Relaxed structures from a DFT study of the aqueous cleavage of the Si-Si bond of Si(OH)3-SiH3 (a cluster model of silicon) by HF with H3O⁺; 3 further explicit waters, its parts already together

They can include metastable forms and fragments. Learned potentials proposed many of the starting structures.

The reactants' complex (1 F, 16 H, 7 O and 2 Si atoms, charge +1, singlet), relaxed in B3LYP-D4 in a continuum of water:
26
pbc="F F F"
O -1.306 1.291 1.399
Si -1.06 -0.316 1.548
O 0.548 -0.647 1.869
O -1.298 -0.965 0.041
Si -2.486 -1.176 3.193
F 3.044 -0.74 -1.623
O 0.491 2.266 -0.501
O 2.289 0.647 0.33
O -0.657 0.502 -2.205
O 1.421 -0.665 -3.325
H -0.727 1.797 0.78
H 0.858 -0.608 2.789
H -1.111 -1.907 -0.101
H -2.104 -0.641 4.524
H -2.375 -2.657 3.21
H -3.887 -0.79 2.887
H 1.18 -1.561 -3.614
H 0.682 3.177 -0.773
H 2.603 0.068 -0.448
H 0.072 1.805 -1.272
H 1.659 1.37 -0.046
H 1.716 0.083 0.934
H -1.428 0.701 -2.758
H -0.986 -0.058 -1.461
H 0.586 -0.249 -2.946
H 2.276 -0.726 -2.433
